Calculated properties

* Ge(110) surface with each topmost Ge atom bonded to one H atom, etch step (*Ge)(*GeH)2Ge• + COF2(g) → (*Ge)(*GeH)2GeF + COF(g) (the dangling bond taking F from COF2), 1.36 nm² cell: r2SCAN+rVV10 (remark: this method missed its lab check on barriers; semilocal DFT tends to lower or remove radicals' barriers) activation barrier (from the adsorbed state) 1.23 eV, transition-state energy (relative to the separated reactants) 1.04 eV, reverse barrier (from the adsorbed products) 0.86 eV, overall barrier (largest rise from any state to a later one, desorption included) 1.23 eV
* an N dangling bond (backed by three Ga) with Se in place of the N near the interface of Si3N4 on the polar faces of GaN, 1.1 Å into the GaN from interface 2, the N face, (000-1), of GaN against Si3N4: HISS (remark: one site in one model; a metastable level in HSE06; the defect moves or rebonds away from this site; the carrier is trapped on other atoms nearby; its depth differs with its charge; the same calculation in HSE06 missed its lab check) transition level above valence band of GaN (+2/+1) 1.84 eV
* F-terminated Si(111) with one F per top-layer Si atom, etch step (*Si)3SiF + Cl(g) → (*Si)2SiClF + *Si• (Cl• breaking the Si-Si back bond), 1.15 nm² cell: HSE06-D3(BJ)//r2SCAN+rVV10 (remark: this method missed its lab check on barriers; a barrierless path may exist; its electronic state is in doubt; semilocal DFT tends to lower or remove radicals' barriers; the saddle may be that of another motion) activation barrier (from the start of the path) 0.38 eV, reverse barrier 0.55 eV
* gas-phase dissociative electron attachment e⁻ + CoCp(C4H6) → Co(C4H6) + Cp⁻, ligand: butadiene: r2SCAN-D4//ωB97X-D3(BJ) (remark: not checked against measurements; the double hybrid and the other functionals disagree; a ground state's spin is unsure) thermochemical threshold energy at 0 K 2.54 eV
* the aqueous cleavage of the Si-Si bond of Si(SiH3)(OH)2-SiH3 (a cluster model of silicon) by F⁻, 1 further explicit water, etchant at 1 mol/L, associative path: PBE0-D3(BJ)/SMD//B3LYP-D4 (remark: this method missed its lab check; with so few waters the separated reactants lie too high, so the etchant seems too reactive) Gibbs energy of the product complex relative to the separated reactants (25 °C) -96.9 kJ/mol
* formation of a rearranged Mg(NiPr2)⁺ ion via e⁻ + MgCl(NiPr2) → Mg(NiPr2)⁺ + Cl + 2e⁻ in the gas phase: B2GP-PLYP-D3(BJ)//ωB97X-D3(BJ) (remark: not checked against measurements) thermochemical threshold energy at 0 K 11.33 eV
* a vacancy of Pt beside an adatom of H in free-standing monolayer 1T-PtSe2: rev-vdW-DF2 (remark: the same atoms are lower as another defect; such values missed their lab check) transition level above valence band (+1/0) 0.54 eV, transition level below conduction band (+1/0) 0.76 eV, transition level relative to the vacuum level (+1/0) -5.32 eV
* hexagonal La2O3 (P-3m1), Ti on La's site, charge +2, spin 1/2, about Cs symmetry, nucleus: La with 7 O at 2.31 to 2.69 Å, 2.67 Å from the atom with the most spin: PBEsol on HSE06 geometries (remark: the isotropic part lacks core polarization) isotropic ¹³⁹La hyperfine coupling a -21.7 MHz, axial ¹³⁹La hyperfine coupling b (A∥ = a + 2b) 24.7 MHz
* α-Al2O3 (R-3c), C–F defect pair (C_{O}–F_{O}), charge +1, spin 1, about C1 symmetry, nucleus: O with 4 Al at 1.86 to 2.09 Å, 2.56 Å from the atom with the most spin: DD-PBE0 on HSE06 geometries (remark: the ground state is unsure) isotropic ¹⁷O hyperfine coupling a -19.5 MHz, axial ¹⁷O hyperfine coupling b (A∥ = a + 2b) -5.71 MHz, quadrupole coupling eQVzz/h of ¹⁷O 2.62 MHz, net spin on the atom (in its Voronoi cell) 0.068 electrons
* amorphous 1:3:6 indium-gallium-zinc oxide, nearest metal to an H on metal at an O vacancy holding two H (charge 0): LAK ΔSCF on r2SCAN geometries (remark: not checked against measurements; a learned potential made the glass; some sites include a lasting rearrangement of the glass) core-level Ga 2p binding-energy shift (relative to its element's mean in the defect-free film, mean over 7 sites where that is Ga) 0.14 eV, core-level Ga 2p binding-energy shift (relative to its element's mean in the defect-free film, lowest of 7 sites where that is Ga) -0.25 eV, core-level Ga 2p binding-energy shift (relative to its element's mean in the defect-free film, highest of 7 sites where that is Ga) 0.55 eV, scatter (1σ) of the core-level Ga 2p binding-energy shift (over 7 sites where that is Ga) 0.27 eV
* the reaction SiH4* → SiH3* + H* on Ir(211) precovered with 1.6 acac per nm², 1.82 nm² cell, acac: acetylacetonate: harmonic transition-state theory on r2SCAN+rVV10//rev-vdW-DF2 (remark: the same calculation in rev-vdW-DF2 missed its lab check on clean surfaces' barriers; the layer has a lower arrangement that the search missed; counts from the reactant's rearranged layer; the search may have missed a lower arrangement of the layer; the saddle is mainly another motion than the bond's breaking; further bonds break past the saddle) log10 of the reaction probability per collision from the gas (300 °C, if the layer doesn't block it) -3.9
* bare amorphous InGaZnO4, surface O atom (bonded to 3 Zn, and to Hf of the adsorbate; 1.6 Å below the adsorbate-free surface's top heavy atom) beside the adsorbed product of the step Hf(NMe2)3* → Hf(NMe2)2* + NMe2* (earlier: Hf(NMe2)4 dissociates at its bond to NMe2), coverage 0.86 per nm²: HSE06 ΔSCF on r2SCAN+rVV10 geometries (remark: its lab check passed, but had no case like this; one small patch, and a learned potential made the glass; the product may have lower forms) core-level O 1s binding energy (from the vacuum level of the adsorbate-free surface, calibrated to one measured line) 535.92 eV, core-level O 1s binding-energy shift (relative to the substrate's own line) -0.13 eV
* gaseous TaH2Cl3, name: trichlorodihydridotantalum: binary-encounter-Bethe (BEB) theory on G0W0 levels//ωB97X-D3(BJ) (remark: not checked against measurements) electron-impact ionization rate coefficient (Maxwellian electrons, kT = 2 eV) 2.6e-16 m³/s, electron-impact ionization rate coefficient (Maxwellian electrons, kT = 3 eV) 2.7e-15 m³/s, electron-impact ionization rate coefficient (Maxwellian electrons, kT = 5 eV) 2e-14 m³/s, electron-impact ionization rate coefficient (Maxwellian electrons, kT = 10 eV) 1.1e-13 m³/s
* a single Cu adatom on W(110) with Zn in a quarter of its top layer: transition-state theory on RPBE (remark: not checked against measurements; the added element's arrangement is assumed; the prefactor is assumed, and may be tenfold off) rate per path of hopping in the easiest direction (25 °C) 48000 s⁻¹, rate per path of hopping in the easiest direction (100 °C) 2.6e+06 s⁻¹, rate per path of hopping in the easiest direction (250 °C) 2.6e+08 s⁻¹, rate per path of hopping in the easiest direction (400 °C) 3.6e+09 s⁻¹
* hexagonal Hf (P6_3/mmc), cleavage along the (10-11) plane, cut between atomic planes 2.02 Å apart: r2SCAN (remark: r2SCAN probably overstates the clean faces' magnetism) traction (at a rigid opening of 0.15 Å) 9.38 GPa, traction (at a rigid opening of 0.3 Å) 15.2 GPa, traction (at a rigid opening of 0.45 Å) 17.8 GPa, traction (at a rigid opening of 0.6 Å) 18.3 GPa, traction (at a rigid opening of 0.8 Å) 18.2 GPa, traction (at a rigid opening of 1.05 Å) 17.8 GPa
* clean (-111) face of HfO2 in the monoclinic phase, C atom (in C12H10Co2O6; bonded to 3 C and Co) of reacted dicobalt hexacarbonyl tert-butylacetylene (rearranged), coverage 0.76 per nm²: r2SCAN ΔSCF on r2SCAN+rVV10 geometries (remark: its lab check passed, but had no case like this; other products may be lower; less sure, as electrons probably drifted into a level that the hole pulls down) core-level C 1s binding energy (from the vacuum level of the adsorbate-free surface, calibrated to one measured line) 290.42 eV
* rutile SnO2 (P4_2/mnm), Zn–H defect pair (Zn_{Sn}–H_{i}), in its lowest form at each charge: HSEsol (remark: not checked against measurements) relaxation volume (charge 0) 3.2 Å³
* the reaction SiH2Cl2* → SiH2Cl* + Cl* on Ni-terminated δ-Ni2Si(100) (axes b < a < c) precovered with 2.9 PF3 per nm², 1.05 nm² cell: rev-vdW-DF2 (remark: the layer rearranges into a higher form than its reference, and a lower one may exist; the barrier may be too low, as DFT didn't follow the whole path) Si-Cl distance in the transition state (breaking bond) 3.33 Å, magnitude of the transition state's imaginary frequency (rigid slab) 61 cm-1, net Bader charge on the adsorbate in the transition state -0.17 e, zero-point correction to the forward barrier -0.03 eV
* aqueous-phase complexation reaction Pt(OH)4(H2O)2 + C2H2O4 ⇌ Pt(C2O4)(OH)2(H2O)2 + 2 H2O, ligand, in any protonation state: oxalate: ωB97M-V/SMD//B3LYP-D4 with 12 explicit outer waters plus a DLPNO-CCSD(T) correction found without them (remark: not checked against measurements, and ωB97M-V/SMD's mean absolute error on binding constants is 2.5 log units) log10 of the equilibrium constant at 25 °C 8.7
* amorphous In-Ga-Zn oxide (In:Ga:Zn = 1:4:1), Ga atom (bonded to 5 O; 3.58 Å from the defect) at an O vacancy holding one H (charge -1; as H on metal; the missing O was bonded to 1 In, 2 Ga and 1 Zn; nearest metals Zn at 2.1 Å, In at 2.2 Å, Ga at 2.2 Å, Ga at 2.8 Å and Zn at 3.1 Å): r2SCAN (remark: not checked against measurements; a learned potential made the glass; it may ionize in a larger cell; metals trap two of the electrons, and in HSE06 such forms are almost never as stable as charge +1; without the cell's charged background, about 0.2 eV higher per unit of positive charge; with the core hole its sign may differ) initial-state Ga 1s binding-energy shift (relative to its element's mean in the defect-free film) -0.05 eV, initial-state Ga 1s binding-energy shift (relative to the same atom without the defect) 0.02 eV
* scission of the boron–oxygen bond of BF2-OSi(OH)3, a cluster model of borosilicate glass, by HF plus HCl in water, 3 further explicit waters, etchant at 1 mol/L, its parts already together, associative path: r2SCAN-D4/SMD//B3LYP-D4 (remark: this method missed its lab check; rough, as its top isn't a saddle) Gibbs energy barrier at 25 °C (largest rise from the reactants or any minimum reached first) 69.5 kJ/mol, log10 of the Eyring rate per bond in s⁻¹ (25 °C, 1 mol/L of preassociated etchant) 0.6
* thermal ALD of ZrSi2 on ZrSi2(021) with Si termination (lattice axes c < a < b), ZrBr4 then SiH4 then H2, doses: 10 Pa for 2 s then 100 Pa for 10 s then 100 Pa for 10 s, with 5 s purges: a mean-field microkinetic model on r2SCAN+rVV10//rev-vdW-DF2 (worse than guessing on published processes) (remark: this model missed its lab check; some by-products' volatility is assumed; no growth of ZrSi2; that may be false, as this functional puts deposition too far uphill) net Si growth per cycle (100 °C) 0.027 atoms/nm², net Zr growth per cycle (100 °C) 0.00 atoms/nm², net Si growth per cycle (200 °C) 0.00 atoms/nm², net Zr growth per cycle (200 °C) 0.00 atoms/nm², net Si growth per cycle (300 °C) 0.0067 atoms/nm², net Zr growth per cycle (300 °C) 0.00 atoms/nm²
* polar orthorhombic ZrO2 (space group Pca2_1) with 6.25% of the cations replaced by Ca and 12.5% by Ta, stress-free, one quasi-random Zr26Ta4Ca2O64 cell: r2SCAN+rVV10 effective coordination number of Ta 6.4, mean bond length of Ta 2.041 Å, effective coordination number of Zr 6.6, mean bond length of Zr 2.142 Å, effective coordination number of Ca 6.8, mean bond length of Ca 2.301 Å
* reactant-side complex (gas-phase protolysis, Al(CH3)2(OH) + H2O → Al(CH3)(OH)2 + CH4), singlet: ωB97M-V//ωB97X-D3(BJ) (remark: not checked against measurements) enthalpy at 298 K relative to the separated reactants -72.4 kJ/mol